formula & symmetry & system & functional & result \\
\hline
zircon-type O$_4$VY & - & - & G₀W₀@r2SCAN & calculated excess of the least direct gap over the band gap by G0W0, before the exciton 0.00 eV \\
tetragonal LiMnO$_6$P & #84 & transition: Néel & r2SCAN+U linear response, Monte Carlo & Néel temperature by linear response 15 K \\